RuCoSrO5 (space group C2/c, monoclinic) was studied in r2SCAN, where its net magnetization equals 0.12 μ_B/atom.
VRu4Ga3 (space group I4/mmm) was studied in r2SCAN, where its net magnetization equals 0.00 μ_B/atom.